First-principles data

Q: What does DFT (r2SCAN) give for orthorhombic In2GaAlN4 [Aem2, #39]?
A: The energy difference ΔE with respect to the I-4 ordered configuration is 9.236 meV per atom.

Q: What does PW91 give for tetragonal NaLiGa2Te4 [I-42m, #121] (remark: doubtful: it includes the strain energy of another functional's geometry)?
A: The energy difference ΔE with respect to the I-4 ordered configuration is 39.82 meV per atom.

Task: estimate the PBE+D3(BJ) result for orthorhombic zinc gallium selenide [Fmm2, #42].
Answer: energy difference ΔE with respect to the I-4 ordered configuration 5.809 meV per atom

Q: What does DFT (PBE) give for orthorhombic zinc gallium telluride [Aem2, #39]?
A: The energy difference ΔE with respect to the I-4 ordered configuration is 7.952 meV per atom.

Q: What does DFT (PBE) give for Ag2GaAlS4 [Ama2]?
A: The energy difference ΔE with respect to the I-4 ordered configuration is 92.27 meV per atom.

Q: What does DFT (PBEsol) give for orthorhombic zinc thiogallate [Aem2, #39]?
A: The energy difference ΔE with respect to the I-4 ordered configuration is 13.69 meV per atom.

Q: What does PBEsol+D3(BJ) give for InGaAl2N4 [I-42m] (remark: doubtful: it includes the strain energy of another functional's geometry)?
A: The energy difference ΔE with respect to the I-4 ordered configuration is 6.506 meV per atom.